Relaxed structures from a DFT study of a Si vacancy near the interface of SiO2 on Si(111)

They can include metastable forms and reference structures, such as a clean host or a free molecule. Learned potentials proposed many of the starting structures, and made any amorphous part.

A periodic cell (H6O85Si181, charge -4), relaxed in r2SCAN:
272
Lattice="11.5491 0 0 0 13.3358 0 -0.2515 0.7446 30.4363" pbc="T T T"
Si 9.57 3.605 0.606
Si 11.427 0.239 0.713
Si 1.835 10.291 0.749
Si 5.62 10.338 0.726
Si 9.598 10.312 0.668
Si 7.75 0.129 0.761
Si 3.811 0.363 0.83
Si 1.967 3.441 0.788
Si 0.037 6.918 0.768
Si 3.764 6.929 0.783
Si 5.728 3.559 0.879
Si 7.62 6.871 0.878
Si 7.608 9.189 1.383
Si 7.707 2.407 1.466
Si 11.477 2.473 1.479
Si 1.894 5.721 1.52
Si 9.613 5.804 1.5
Si 3.744 9.165 1.538
Si 11.459 9.153 1.508
Si 1.855 12.54 1.476
Si 5.677 5.798 1.61
Si 5.732 12.525 1.554
Si 9.668 12.401 1.728
Si 3.842 2.487 1.783
Si 7.571 9.196 3.799
Si 11.283 9.413 3.849
Si 1.59 12.48 3.847
Si 7.788 2.317 3.856
Si 11.484 2.49 3.868
Si 5.697 5.798 3.944
Si 9.567 5.802 3.862
Si 1.833 5.867 3.883
Si 3.71 9.184 3.89
Si 5.768 12.44 3.914
Si 3.82 2.496 4.072
Si 10.531 11.924 4.295
Si 9.737 1.093 4.636
Si 1.852 1.348 4.643
Si 7.665 4.609 4.61
Si 5.668 8.065 4.629
Si 9.495 8.057 4.575
Si 1.693 8.166 4.581
Si 3.672 11.443 4.596
Si 7.883 11.401 4.599
Si 5.783 1.336 4.675
Si 11.481 4.709 4.652
Si 3.755 4.751 4.731
Si 11.302 11.468 6.743
Si 1.784 8.094 6.941
Si 7.581 11.355 6.946
Si 1.795 1.363 7.008
Si 5.712 1.362 7.024
Si 9.555 1.384 6.975
Si 7.619 4.717 6.971
Si 11.457 4.725 7.005
Si 5.668 8.077 6.987
Si 9.501 8.083 6.957
Si 3.688 11.389 6.964
Si 3.748 4.74 7.058
Si 11.429 6.964 7.75
Si 1.678 10.34 7.659
Si 7.636 0.239 7.766
Si 11.422 0.233 7.806
Si 3.744 0.271 7.779
Si 1.821 3.595 7.787
Si 5.696 3.605 7.764
Si 9.527 3.602 7.763
Si 7.591 6.95 7.763
Si 3.72 6.985 7.757
Si 5.637 10.304 7.757
Si 9.518 10.307 7.77
Si 1.768 10.27 10.044
Si 1.83 3.603 10.137
Si 5.71 3.607 10.11
Si 9.537 3.611 10.114
Si 7.596 6.944 10.133
Si 3.744 6.954 10.111
Si 11.459 6.952 10.114
Si 5.659 10.278 10.12
Si 9.522 10.273 10.131
Si 7.612 13.582 10.121
Si 3.752 0.27 10.151
Si 11.434 0.252 10.157
Si 3.783 2.518 10.889
Si 7.628 2.468 10.886
Si 11.446 2.487 10.9
Si 1.834 5.826 10.906
Si 5.663 5.823 10.901
Si 9.54 5.839 10.888
Si 3.708 9.18 10.858
Si 7.596 9.174 10.914
Si 11.432 9.157 10.942
Si 1.814 12.46 10.888
Si 5.685 12.49 10.931
Si 9.508 12.48 10.967
Si -0.087 2.487 13.242
Si 3.806 2.544 13.238
Si 7.654 2.463 13.237
Si 9.566 5.836 13.235
Si 3.733 9.156 13.207
Si 1.813 12.437 13.235
Si 1.861 5.819 13.273
Si 5.671 5.802 13.267
Si 11.431 9.132 13.324
Si 7.616 9.166 13.281
Si 5.686 12.485 13.3
Si 9.484 12.484 13.343
Si 1.885 1.363 13.838
Si 7.651 4.697 13.93
Si 5.673 8.046 13.941
Si 5.713 1.403 14.012
Si -0.065 4.7 14.018
Si 1.852 8.036 14.05
Si 3.753 11.348 14.02
Si 9.57 1.384 14.113
Si 9.495 8.01 14.13
Si 11.417 11.366 14.069
Si 3.761 4.727 14.176
Si 7.574 11.349 14.183
Si 1.937 1.338 16.122
Si 7.696 4.652 16.249
Si 5.688 8.03 16.263
Si 5.724 1.405 16.355
Si -0.018 4.7 16.367
Si 1.885 8.031 16.407
Si 3.737 11.329 16.368
Si 11.373 11.354 16.429
Si 9.616 1.4 16.505
Si 9.466 7.939 16.53
Si 3.776 4.727 16.625
Si 7.542 11.319 16.608
Si 3.813 13.571 17.023
Si 1.821 3.444 17.141
Si 5.804 3.629 17.148
Si 1.768 10.265 17.096
Si 0.079 13.611 17.059
Si 9.623 3.665 17.233
Si 7.442 6.779 17.166
Si -0.04 6.918 17.16
Si 7.619 13.632 17.158
Si 3.854 7.035 17.306
Si 5.556 10.14 17.275
Si 9.491 10.158 17.304
H 3.775 13.599 18.505
O 1.536 2.994 18.739
O 6.911 6.453 18.738
O 1.663 10.3 18.744
O 0.551 13.775 18.659
O 7.44 0.513 18.801
O 6.139 3.85 18.775
O 9.743 3.882 18.892
O 4.143 7.412 18.932
O 5.251 9.833 18.908
O 9.56 9.96 18.973
Si 1.208 1.627 19.537
Si 0.16 6.811 19.481
Si 6.565 5.145 19.654
H 1.191 5.828 19.895
Si 4.544 8.704 19.857
O 10.248 6.267 20.052
O 0.6 8.268 20.127
O 7.966 11.664 20.143
Si 9.528 4.808 20.208
Si 1.621 9.539 20.152
Si 8.042 13.273 20.158
O 2.552 1.096 20.275
Si 8.909 10.374 20.383
O 9.564 13.759 20.354
O 7.933 4.877 20.481
O 3.147 9.164 20.544
O 0.149 1.899 20.733
O 5.321 5.325 20.704
O 8.004 9.221 21.068
O 5.537 8.472 21.154
O 1.124 10.619 21.247
Si 10.662 0.881 21.436
O 7.229 13.829 21.411
O 4.789 1.424 21.546
O 10.153 4.158 21.54
O 10.053 10.721 21.458
Si 3.188 1.479 21.694
Si -0.107 11.278 22.034
O -0.122 12.893 21.957
O 2.732 2.975 22.139
Si 6.723 9.139 22.055
Si 5.203 5.475 22.308
Si 6.047 0.886 22.392
O 10.023 1.765 22.648
O 1.415 6.846 22.611
O 6.338 10.611 22.617
O 6.652 6.059 22.7
O 3.959 6.421 22.784
Si 10.44 3.329 22.878
O 2.686 13.785 22.852
H 0.649 7.294 22.973
O 5.117 4.085 23.141
O 0.434 3.392 23.268
O 5.573 12.967 23.262
O 6.614 1.992 23.408
Si 2.001 3.384 23.533
O 7.107 8.379 23.459
Si 2.569 6.346 23.635
O 0.016 10.833 23.572
Si 6.058 11.571 23.883
Si 7.034 6.867 24.031
O 9.704 3.996 24.139
O 2.434 4.811 24.086
Si 6.007 3.248 24.2
Si 2.309 0.705 24.416
O 8.442 6.313 24.639
O 2.391 2.296 24.665
O 0.789 13.597 24.674
O 7.244 4.046 24.829
O 4.839 11.043 24.793
O 2.322 10.883 24.944
O 7.341 11.798 24.855
H 9.902 13.085 24.876
O 2.397 7.149 25.039
Si 0.741 10.585 24.983
Si 8.665 4.75 25.093
O 5.81 6.59 25.077
O 0.613 9.023 25.315
O 5.075 2.793 25.433
O 3.346 13.241 25.361
Si 3.574 11.652 25.596
Si 11.143 13.075 25.645
Si 1.491 7.936 26.131
O 0.048 11.562 26.067
Si 7.555 11.983 26.463
O 9.118 4.66 26.636
Si 5.753 6.245 26.673
O 10.984 0.666 26.936
O 8.957 11.279 26.86
O 7.542 13.538 26.886
Si 5.128 3.213 27.003
O 0.355 7.133 26.977
O 5.823 4.681 27.058
O 7.071 6.997 27.171
O 2.501 8.587 27.211
O 6.37 11.244 27.24
O 3.782 11.423 27.18
O 4.383 6.787 27.295
O 3.658 3.291 27.629
O 5.961 2.103 27.815
O 8.514 2.414 27.784
O 10.964 3.172 27.797
O 10.64 9.372 27.792
O 1.587 1.769 27.946
Si 9.445 3.713 27.925
Si 7.364 1.332 28.044
O 4.921 9.215 28.031
Si 5.042 10.825 28.029
Si -0.014 1.674 28.072
O 9.485 7.049 28.116
Si 10.922 7.79 28.111
Si 3.787 8.072 28.065
Si 9.315 10.275 28.088
O 8.075 9.231 28.205
Si 7.984 7.623 28.32
Si 2.711 2.616 28.753
O 9.231 4.422 29.358
O 9.438 11.133 29.431
O 11.059 1.095 29.486
O 5.098 11.357 29.53
O 7.451 14.046 29.517
O 3.546 1.557 29.647
O 2.003 3.805 29.61
O 0.039 7.619 29.552
O 3.4 7.674 29.556
O 7.27 7.246 29.692
H 1.612 10.982 29.688
H 5.343 4.313 29.826

A periodic cell (H6O85Si181, charge -4), relaxed in r2SCAN:
272
Lattice="11.5491 0 0 0 13.3358 0 -0.2515 0.7446 30.4363" pbc="T T T"
Si 7.799 0.261 0.604
Si 9.496 3.661 0.596
Si 9.726 10.523 0.553
Si 0.04 6.959 0.726
Si 5.66 10.386 0.75
Si 3.786 0.334 0.845
Si 1.776 3.271 0.757
Si 5.616 3.642 0.821
Si 3.725 6.931 0.782
Si 1.944 10.354 0.761
Si 10.159 13.046 0.829
Si 7.676 7.024 0.858
Si 11.216 2.207 1.393
Si 7.589 2.513 1.389
Si -0.011 9.224 1.431
Si 7.717 9.36 1.385
Si 1.75 12.589 1.43
Si 1.842 5.645 1.459
Si 5.702 5.888 1.54
Si 9.616 5.864 1.467
Si 3.793 9.171 1.549
Si 5.806 12.593 1.516
Si 3.761 2.497 1.74
Si 9.674 12.586 3.515
Si 7.66 2.507 3.781
Si 11.45 2.505 3.759
Si 1.869 5.808 3.825
Si 9.602 5.856 3.825
Si 11.505 9.222 3.794
Si 7.658 9.253 3.768
Si 1.914 12.517 3.77
Si 5.708 5.874 3.884
Si 3.806 9.201 3.885
Si 5.759 12.538 3.862
Si 3.787 2.522 4.03
Si 7.766 11.485 4.523
Si 1.818 1.383 4.628
Si 9.567 1.362 4.58
Si 7.658 4.737 4.584
Si 11.494 4.707 4.613
Si 1.86 8.061 4.582
Si 5.752 8.112 4.622
Si 9.574 8.103 4.572
Si 3.814 11.436 4.642
Si 11.495 11.465 4.552
Si 5.752 1.412 4.666
Si 3.791 4.764 4.696
Si 9.569 1.395 6.947
Si 7.663 4.745 6.95
Si 1.875 8.064 6.944
Si 9.577 8.086 6.95
Si -0.047 11.415 6.921
Si 7.694 11.422 6.908
Si 1.846 1.392 6.99
Si 5.745 1.4 7.012
Si -0.047 4.73 6.97
Si 3.801 4.756 7.03
Si 5.747 8.095 6.98
Si 3.816 11.41 6.995
Si 9.575 3.618 7.738
Si -0.048 6.962 7.742
Si 1.865 10.289 7.728
Si 5.765 10.321 7.748
Si 9.593 10.307 7.75
Si 3.794 0.299 7.78
Si 7.666 0.277 7.768
Si 11.474 0.276 7.775
Si 1.87 3.62 7.77
Si 5.745 3.635 7.755
Si 3.808 6.984 7.762
Si 7.66 6.965 7.761
Si -0.07 0.266 10.136
Si 3.803 0.292 10.15
Si 7.66 0.267 10.12
Si 1.884 3.62 10.122
Si 5.763 3.625 10.101
Si 9.586 3.625 10.092
Si -0.026 6.96 10.106
Si 3.815 6.961 10.111
Si 7.663 6.958 10.132
Si 1.866 10.267 10.089
Si 5.756 10.301 10.113
Si 9.595 10.294 10.12
Si -0.05 2.502 10.878
Si 3.835 2.538 10.881
Si 7.682 2.489 10.876
Si 1.899 5.84 10.897
Si 5.73 5.833 10.898
Si 9.604 5.849 10.878
Si -0.049 9.162 10.931
Si 3.813 9.185 10.86
Si 7.678 9.187 10.91
Si 1.868 12.478 10.878
Si 5.738 12.508 10.925
Si 9.56 12.497 10.955
Si -0.036 2.498 13.223
Si 7.703 2.474 13.226
Si 3.855 2.558 13.23
Si 9.624 5.844 13.229
Si 3.805 9.17 13.204
Si 1.856 12.45 13.229
Si 1.917 5.83 13.261
Si 5.726 5.812 13.261
Si -0.065 9.142 13.314
Si 7.682 9.179 13.273
Si 5.735 12.501 13.292
Si 9.536 12.496 13.332
Si 1.934 1.375 13.825
Si 7.705 4.706 13.915
Si 5.74 8.055 13.929
Si 5.762 1.417 14.002
Si -0.006 4.708 14.006
Si 1.912 8.048 14.027
Si 3.804 11.364 14.011
Si 9.623 1.396 14.095
Si 9.555 8.019 14.124
Si -0.086 11.374 14.064
Si 3.815 4.74 14.166
Si 7.625 11.362 14.166
Si 1.98 1.345 16.11
Si 7.737 4.666 16.232
Si 5.736 8.043 16.248
Si 5.768 1.42 16.346
Si 0.03 4.704 16.357
Si 1.933 8.043 16.384
Si 3.779 11.344 16.36
Si 11.405 11.36 16.427
Si 9.66 1.41 16.487
Si 9.518 7.949 16.526
Si 3.817 4.736 16.612
Si 7.579 11.329 16.586
Si 0.121 13.619 17.046
Si 3.856 13.587 17.018
Si 1.867 3.446 17.137
Si 5.846 3.645 17.138
Si 7.49 6.793 17.147
Si 0.013 6.924 17.147
Si 1.807 10.275 17.075
Si 7.664 13.638 17.136
Si 9.66 3.677 17.207
Si 3.898 7.047 17.287
Si 5.595 10.15 17.265
Si 9.513 10.168 17.308
H 3.809 13.626 18.502
O 0.586 13.778 18.648
O 1.592 2.985 18.735
O 6.948 6.481 18.717
O 1.707 10.302 18.722
O 7.479 0.508 18.775
O 6.172 3.88 18.765
O 9.758 3.9 18.864
O 4.176 7.424 18.913
O 5.297 9.836 18.9
O 9.521 9.974 18.977
Si 1.233 1.627 19.538
Si 0.206 6.819 19.472
Si 6.597 5.179 19.64
Si 4.58 8.709 19.846
H 1.235 5.839 19.898
O 10.29 6.276 20.031
O 0.64 8.279 20.113
Si 1.66 9.551 20.135
Si 9.553 4.825 20.182
O 7.95 11.685 20.192
Si 8.031 13.295 20.163
O 2.547 1.086 20.321
Si 8.902 10.395 20.403
O 9.554 13.77 20.382
O 7.963 4.918 20.468
O 3.184 9.177 20.531
O 0.148 1.916 20.706
O 5.361 5.373 20.694
O 5.564 8.463 21.147
O 8.018 9.251 21.13
O 1.157 10.64 21.217
O 7.168 0.564 21.36
Si 10.68 0.894 21.431
O 10.084 10.744 21.433
O 10.166 4.146 21.498
O 4.73 1.48 21.644
Si 3.126 1.485 21.763
O -0.089 12.909 21.938
Si -0.074 11.294 22.008
Si 6.714 9.143 22.087
O 2.619 2.97 22.186
Si 5.22 5.49 22.298
Si 6.035 0.932 22.407
O 1.422 6.851 22.648
O 6.274 10.605 22.634
O 10.066 1.77 22.656
O 6.653 6.06 22.756
O 3.971 6.428 22.774
Si 10.385 3.356 22.87
O 2.602 13.794 22.915
H 0.683 7.331 23.028
O 5.122 4.087 23.096
O 5.582 12.994 23.26
O 6.65 2.027 23.415
O 0.344 3.555 23.353
O 7.073 8.384 23.501
O 0.05 10.837 23.54
Si 1.914 3.419 23.579
Si 2.596 6.349 23.648
Si 6.025 11.59 23.887
O 9.488 3.971 24.042
O 2.465 4.815 24.11
Si 6.992 6.877 24.095
Si 5.954 3.247 24.201
Si 2.203 0.718 24.477
O 2.223 2.311 24.71
O 8.381 6.302 24.725
O 4.805 11.111 24.82
O 7.32 11.789 24.841
O 0.703 13.579 24.786
H 9.842 13.028 24.883
O 7.112 4.053 24.985
Si 0.736 10.558 24.963
O 2.305 10.909 24.987
Si 8.585 4.72 25.128
O 2.468 7.152 25.055
O 5.77 6.626 25.152
O 0.64 8.979 25.235
O 4.884 2.716 25.286
O 3.278 13.29 25.41
Si 3.541 11.704 25.635
Si 11.045 12.987 25.71
Si 1.52 7.938 26.11
O -0.019 11.466 26.055
Si 7.533 12.03 26.44
O 9.222 4.581 26.601
Si 5.62 6.132 26.71
O 8.935 11.327 26.834
O 7.506 13.601 26.801
Si 4.769 3.059 26.875
O 0.397 7.109 26.95
O 5.348 4.571 26.99
O 10.807 13.8 27.061
O 2.486 8.653 27.191
O 3.773 11.488 27.217
O 7.033 6.572 27.333
O 6.365 11.317 27.269
O 4.35 6.85 27.354
O 3.273 2.941 27.46
O 5.662 1.973 27.65
O 10.611 9.317 27.661
O 8.143 2.599 27.764
O 8.033 9.086 27.754
Si 7.13 1.376 27.935
Si 9.248 10.169 27.93
O 10.716 2.892 28.03
Si 9.31 3.678 27.965
Si 10.919 7.758 28.048
O 4.912 9.276 28.032
O 9.499 6.983 28.055
Si 3.759 8.154 28.075
Si 5.038 10.885 28.051
Si 7.979 7.528 28.209
O 1.254 1.44 28.396
Si 11.187 1.364 28.356
Si 2.491 2.411 28.794
O 9.127 4.491 29.346
O 7.196 0.771 29.41
O 9.319 10.857 29.368
O 0.011 7.657 29.509
O 10.456 0.724 29.634
O 1.914 3.714 29.585
O 3.336 7.787 29.564
O 5.112 11.39 29.558
O 3.521 1.51 29.657
O 7.354 7.484 29.669
H 1.732 11.026 29.699
H 5.223 4.395 29.767

A periodic cell (H6O85Si181, charge -3, net moment 1 μB), relaxed in r2SCAN:
272
Lattice="11.5491 0 0 0 13.3358 0 -0.2515 0.7446 30.4363" pbc="T T T"
Si 9.739 10.523 0.55
Si 7.805 0.259 0.598
Si 9.505 3.657 0.591
Si 0.047 6.954 0.722
Si 5.668 10.382 0.744
Si 3.797 0.331 0.84
Si 1.786 3.266 0.754
Si 5.627 3.641 0.816
Si 3.732 6.926 0.778
Si 1.955 10.35 0.757
Si 10.166 13.047 0.816
Si 7.686 7.02 0.856
Si 11.226 2.199 1.389
Si 7.599 2.51 1.385
Si -0.001 9.22 1.426
Si 7.728 9.358 1.379
Si 1.763 12.584 1.427
Si 1.85 5.639 1.454
Si 5.71 5.885 1.535
Si 9.625 5.858 1.464
Si 3.803 9.167 1.544
Si 5.815 12.588 1.512
Si 3.773 2.494 1.734
Si 9.679 12.578 3.51
Si 7.67 2.501 3.775
Si 11.459 2.497 3.754
Si 1.877 5.801 3.819
Si 9.611 5.85 3.821
Si 7.667 9.247 3.763
Si 11.514 9.216 3.788
Si 1.923 12.511 3.766
Si 5.717 5.867 3.878
Si 3.815 9.194 3.88
Si 5.768 12.531 3.857
Si 3.797 2.516 4.024
Si 7.773 11.478 4.519
Si 11.502 11.459 4.544
Si 1.828 1.377 4.62
Si 9.575 1.353 4.572
Si 7.667 4.731 4.577
Si 11.503 4.699 4.606
Si 1.868 8.055 4.576
Si 5.761 8.105 4.616
Si 9.583 8.097 4.565
Si 3.822 11.43 4.636
Si 5.761 1.406 4.659
Si 3.799 4.757 4.689
Si 9.577 1.389 6.939
Si 7.67 4.739 6.942
Si 1.883 8.058 6.937
Si 9.585 8.08 6.943
Si -0.04 11.408 6.913
Si 7.7 11.415 6.904
Si 1.855 1.386 6.981
Si 5.754 1.394 7.004
Si -0.039 4.724 6.962
Si 3.809 4.75 7.022
Si 5.755 8.088 6.973
Si 3.824 11.403 6.989
Si 5.752 3.628 7.749
Si 9.581 3.612 7.731
Si -0.041 6.956 7.736
Si 1.872 10.284 7.722
Si 5.771 10.314 7.745
Si 9.599 10.301 7.745
Si 3.802 0.293 7.773
Si 7.673 0.272 7.762
Si 11.482 0.27 7.767
Si 1.876 3.614 7.764
Si 3.814 6.978 7.756
Si 7.667 6.959 7.756
Si -0.066 0.264 10.129
Si 3.807 0.287 10.142
Si 7.664 0.264 10.114
Si 1.885 3.616 10.115
Si 5.764 3.621 10.096
Si 9.587 3.621 10.085
Si -0.025 6.956 10.101
Si 3.817 6.958 10.106
Si 7.665 6.955 10.126
Si 1.868 10.264 10.083
Si 5.758 10.295 10.11
Si 9.596 10.29 10.115
Si -0.052 2.501 10.874
Si 3.834 2.535 10.879
Si 7.682 2.487 10.876
Si 1.9 5.837 10.897
Si 5.73 5.831 10.898
Si 9.603 5.845 10.877
Si -0.049 9.16 10.931
Si 3.811 9.183 10.859
Si 7.678 9.184 10.91
Si 1.869 12.476 10.876
Si 5.74 12.505 10.924
Si 9.562 12.495 10.953
Si -0.042 2.499 13.22
Si 7.699 2.476 13.226
Si 3.851 2.557 13.228
Si 9.62 5.845 13.228
Si 3.801 9.171 13.204
Si 1.857 12.452 13.227
Si 1.914 5.83 13.261
Si 5.723 5.813 13.261
Si -0.065 9.144 13.314
Si 7.679 9.179 13.274
Si 5.736 12.501 13.292
Si 9.536 12.497 13.33
Si 1.925 1.378 13.83
Si 7.699 4.709 13.922
Si 5.734 8.057 13.936
Si 5.755 1.417 14.008
Si -0.012 4.711 14.012
Si 1.907 8.048 14.034
Si 3.801 11.368 14.017
Si 9.614 1.398 14.101
Si 9.551 8.022 14.129
Si -0.089 11.377 14.068
Si 3.808 4.74 14.17
Si 7.622 11.364 14.172
Si 1.967 1.35 16.116
Si 7.727 4.67 16.238
Si 5.726 8.048 16.256
Si 5.757 1.423 16.353
Si 0.02 4.712 16.364
Si 1.923 8.045 16.392
Si 3.772 11.35 16.367
Si 11.399 11.364 16.431
Si 9.648 1.413 16.495
Si 9.511 7.953 16.531
Si 3.807 4.739 16.619
Si 7.573 11.334 16.595
Si 3.841 13.593 17.026
Si 1.854 3.45 17.148
Si 5.837 3.65 17.149
Si 1.799 10.279 17.085
Si 0.109 13.623 17.058
Si 7.651 13.643 17.149
Si 9.648 3.683 17.216
Si 7.48 6.798 17.155
Si 0.003 6.93 17.16
Si 3.888 7.052 17.299
Si 5.586 10.155 17.275
Si 9.506 10.17 17.319
H 3.79 13.637 18.508
O 1.577 2.989 18.739
O 6.937 6.485 18.719
O 1.697 10.307 18.726
O 0.581 13.783 18.652
O 7.466 0.516 18.783
O 6.167 3.886 18.77
O 9.749 3.912 18.866
O 4.167 7.433 18.918
O 5.285 9.842 18.903
O 9.518 9.969 18.982
Si 0.199 6.827 19.487
Si 1.225 1.631 19.55
Si 6.588 5.185 19.651
H 1.231 5.846 19.899
Si 4.572 8.716 19.857
O 10.281 6.284 20.034
O 0.631 8.289 20.116
Si 1.651 9.561 20.145
Si 9.547 4.832 20.191
O 7.947 11.685 20.175
Si 8.025 13.295 20.169
O 2.543 1.09 20.322
Si 8.897 10.397 20.409
O 9.548 13.772 20.378
O 7.957 4.925 20.472
O 3.175 9.185 20.535
O 0.136 1.919 20.71
O 5.351 5.379 20.697
O 5.558 8.469 21.15
O 8.01 9.253 21.13
O 1.148 10.653 21.219
O 7.164 0.553 21.368
Si 10.666 0.897 21.438
O 10.077 10.75 21.435
O 10.167 4.15 21.499
O 4.729 1.477 21.641
Si 3.126 1.486 21.767
O -0.101 12.915 21.945
Si -0.083 11.301 22.018
Si 6.709 9.15 22.093
O 2.618 2.972 22.185
Si 5.212 5.497 22.305
Si 6.031 0.933 22.413
O 6.271 10.614 22.631
O 10.047 1.776 22.655
O 1.412 6.861 22.653
O 6.646 6.071 22.755
O 3.961 6.434 22.771
Si 10.38 3.359 22.874
O 2.601 13.793 22.915
H 0.675 7.338 23.042
O 5.118 4.092 23.097
O 5.577 13.001 23.272
O 6.65 2.035 23.409
O 0.341 3.543 23.351
O 7.066 8.392 23.506
O 0.044 10.837 23.545
Si 1.913 3.418 23.58
Si 2.588 6.353 23.649
Si 6.022 11.593 23.891
O 9.488 3.984 24.042
O 2.456 4.818 24.107
Si 6.987 6.883 24.097
Si 5.954 3.252 24.201
Si 2.203 0.718 24.478
O 2.226 2.312 24.71
O 8.377 6.31 24.726
O 4.803 11.108 24.822
O 7.321 11.787 24.841
O 0.701 13.58 24.784
H 9.841 13.027 24.881
O 7.112 4.059 24.984
Si 0.735 10.557 24.968
O 2.303 10.908 24.988
Si 8.583 4.729 25.129
O 2.468 7.154 25.056
O 5.765 6.627 25.152
O 0.637 8.979 25.239
O 4.888 2.717 25.285
O 3.277 13.288 25.412
Si 3.539 11.703 25.637
Si 11.045 12.988 25.708
Si 1.52 7.938 26.111
O -0.019 11.469 26.059
Si 7.535 12.028 26.439
O 9.22 4.586 26.601
Si 5.619 6.133 26.71
O 8.938 11.326 26.834
O 7.511 13.6 26.8
Si 4.774 3.059 26.874
O 5.352 4.572 26.993
O 0.398 7.106 26.95
O 10.807 13.804 27.057
O 2.485 8.653 27.194
O 3.773 11.486 27.219
O 7.032 6.577 27.331
O 6.368 11.317 27.269
O 4.348 6.848 27.356
O 3.278 2.939 27.459
O 5.668 1.974 27.65
O 10.614 9.315 27.665
O 8.151 2.597 27.766
O 8.035 9.089 27.765
Si 7.135 1.376 27.931
Si 9.252 10.17 27.93
O 10.723 2.897 28.028
Si 9.315 3.679 27.961
Si 10.921 7.755 28.046
O 4.913 9.275 28.036
Si 5.04 10.883 28.049
O 9.5 6.981 28.055
Si 3.759 8.154 28.074
Si 7.981 7.528 28.208
Si 11.192 1.368 28.349
O 1.259 1.438 28.397
Si 2.497 2.407 28.79
O 9.133 4.49 29.346
O 7.2 0.77 29.409
O 9.33 10.862 29.368
O 0.014 7.651 29.508
O 10.462 0.729 29.63
O 1.923 3.71 29.586
O 3.338 7.784 29.565
O 5.117 11.389 29.558
O 3.527 1.506 29.655
O 7.36 7.475 29.671
H 1.742 11.024 29.697
H 5.237 4.392 29.764
